{"compound": "RbNa2Au3BiSb", "space_group": "R3m, No. 160", "method": "SOGGA11", "remark": "doubtful: the gap is so narrow that the bands may be inverted", "hole mass (harmonic mean over directions) [m_e]": 0.131}
{"compound": "CaThI6", "space_group": "C2/m", "method": "rVV10", "hole mass (harmonic mean over directions) [m_e]": 1.187, "shear modulus (Hill average) [GPa]": 8.50, "Young's modulus (Hill average) [GPa]": 21.80, "Poisson's ratio (Hill average)": 0.281}
{"compound": "Cs2PbCl2Br2", "space_group": "I4/mmm, No. 139", "method": "r2SCAN meta-GGA", "hole mass (harmonic mean over directions) [m_e]": 0.407}
{"compound": "Ag2Ga2S3O", "space_group": "C2, No. 5", "method": "DFT (PBEsol)", "remark": "doubtful", "hole mass (harmonic mean over directions) [m_e]": 0.375}
{"compound": "Ga2TeSe", "space_group": "P6_3mc, No. 186", "method": "r2SCAN+D3(BJ)", "hole mass (harmonic mean over directions) [m_e]": 0.279}
{"compound": "ZnCd5S5Se", "space_group": "P2, No. 3", "method": "r2SCAN meta-GGA", "hole mass (harmonic mean over directions) [m_e]": 0.368, "shear modulus (Hill average) [GPa]": 18.73, "Young's modulus (Hill average) [GPa]": 50.99, "energy of mixing from Zn6S5Se and Cd6S5Se in the C222 structure [meV/atom]": 5.438, "Poisson's ratio (Hill average)": 0.361, "longitudinal speed of sound in a polycrystal [km/s]": 4.229}
{"compound": "Sb6S4Te5", "space_group": "Cm, No. 8", "system": "2D slab, 2-layer", "method": "rVV10", "hole mass (harmonic mean over directions) [m_e]": 0.603}
{"compound": "Cs2MgZnTl2F8", "space_group": "Amm2, No. 38", "method": "r2SCAN meta-GGA", "hole mass (harmonic mean over directions) [m_e]": 1.442, "energy of mixing from CsMgTlF4 and CsZnTlF4 in the I4mm structure [meV/atom]": 0.796}
{"compound": "Be2Ge2PAs3", "space_group": "C2, No. 5", "method": "r2SCAN+rVV10", "hole mass (harmonic mean over directions) [m_e]": 0.204}
{"compound": "Zn5HgS6", "space_group": "P1, No. 1", "method": "r2SCAN+D3(BJ)", "hole mass (harmonic mean over directions) [m_e]": 0.494, "shear modulus (Hill average) [GPa]": 37.46, "Young's modulus (Hill average) [GPa]": 97.61, "highest zone-centre vibration of the computed cell [cm⁻¹]": 360.6, "Poisson's ratio (Hill average)": 0.303, "longitudinal speed of sound in a polycrystal [km/s]": 4.933}
{"compound": "GeSbTe", "space_group": "Pnna", "system": "sheet, 2 layers", "method": "HISS", "remark": "doubtful", "hole mass (harmonic mean over directions) [m_e]": 0.686}
{"compound": "C8N4H24BrCl", "space_group": "P2_1, No. 4", "method": "DFT (PBEsol)", "remark": "doubtful", "hole mass (harmonic mean over directions) [m_e]": 2.632}
{"compound": "In2TeSe", "space_group": "Cm, No. 8", "system": "2D slab, 2-layer", "method": "rVV10", "hole mass (harmonic mean over directions) [m_e]": 0.747}
{"compound": "BaSrCa2Zn2N4", "space_group": "Amm2", "method": "HSE06 hybrid DFT", "hole mass (harmonic mean over directions) [m_e]": 0.676, "shear modulus (Hill average) [GPa]": 30.83, "Young's modulus (Hill average) [GPa]": 80.66, "energy of mixing from SrCaZnN2 and BaCaZnN2 in the I4mm structure [meV/atom]": 12.05, "Poisson's ratio (Hill average)": 0.308, "longitudinal speed of sound in a polycrystal [km/s]": 5.050}
{"compound": "Li4Hf3TiRh4Pb4", "space_group": "P-43m, No. 215", "method": "r2SCAN meta-GGA", "hole mass (harmonic mean over directions) [m_e]": 0.569, "median energy of the optical transitions [eV]": 3.082, "energy of mixing from LiHfRhPb and LiTiRhPb in the F-43m structure [meV/atom]": 0.622}
{"compound": "Al2SSe2", "space_group": "Imm2, No. 44", "method": "DFT (PBEsol)", "hole mass (harmonic mean over directions) [m_e]": 1.156, "shear modulus (Hill average) [GPa]": 20.12, "Young's modulus (Hill average) [GPa]": 49.57, "Poisson's ratio (Hill average)": 0.232, "longitudinal speed of sound in a polycrystal [km/s]": 4.100}
{"compound": "AgBiF4", "space_group": "I4_1md, No. 109", "method": "r2SCAN meta-GGA", "remark": "doubtful", "hole mass (harmonic mean over directions) [m_e]": 4.026}
{"compound": "InSbSe3", "space_group": "Cmc2_1, No. 36", "system": "2D slab, 2-layer", "method": "SCAN", "hole mass (harmonic mean over directions) [m_e]": 0.316}
{"compound": "In2Se3S2", "space_group": "Cm", "method": "r2SCAN+D3(BJ)", "hole mass (harmonic mean over directions) [m_e]": 0.400}
{"compound": "SrYAuSe3", "space_group": "P2_1/m, No. 11", "method": "r2SCAN+D3(BJ)", "hole mass (harmonic mean over directions) [m_e]": 0.429}
{"compound": "Be2SnSiAs4", "space_group": "I-4", "method": "r2SCAN meta-GGA", "hole mass (harmonic mean over directions) [m_e]": 0.203, "shear modulus (Hill average) [GPa]": 53.20, "Young's modulus (Hill average) [GPa]": 129.2, "elastic constant C11 [GPa]": 128.0, "elastic constant C12 [GPa]": 49.92, "elastic constant C13 [GPa]": 48.61}
{"compound": "Ca4Ag2BiSbS8", "space_group": "C2/m, No. 12", "method": "DFT (PBEsol)", "hole mass (harmonic mean over directions) [m_e]": 0.493}
{"compound": "Cd4HfSn3O12", "space_group": "P-1", "method": "DFT (PBEsol)", "hole mass (harmonic mean over directions) [m_e]": 2.228, "energy of mixing from CdSnO3 and CdHfO3 in the Pnma structure [meV/atom]": -3.166}
{"compound": "KSnFI2", "space_group": "P21/m", "system": "sheet, 2 layers", "method": "rVV10", "hole mass (harmonic mean over directions) [m_e]": 0.802}